Computed values

Sr2Ag3In [Cm]
functional: PBEsol
formation enthalpy: -0.32 eV atom⁻¹